According to rev-vdW-DF2, monoclinic S5 Se1 Zr3 [Cm] has a calculated band gap of 0.74 eV.

At the hybrid DFT (HSE06) level, trigonal Hg6 S1 Se4 Te1 [P3m1] shows a calculated band gap of 0.00 eV.

According to LAK, K2PbZnF6 [Fm-3m] has a calculated band gap of 4.30 eV.

As measured, La2S3 (phase not stated) has a band gap of 2.8 eV. At the HISS level, La2S3 [Pnma] shows a calculated band gap of 2.08 eV.

At the DFT (r2SCAN) level, tetragonal Ag2 Cu2 Te4 Ti1 [I-42m] shows a calculated band gap of 1.16 eV.

At the DFT (PBEsol) level, cubic Al1 Mn1 Ni1 Ru1 [F-43m] (+1.5% [001] uniaxial strain) shows a calculated band gap of 0.00 eV.

At the DFT (PBEsol) level, La2CaSnO6 [R-3] shows a calculated band gap of 4.02 eV.

According to HSE03, HfLiZn [P-6m2] has a calculated band gap of 0.00 eV.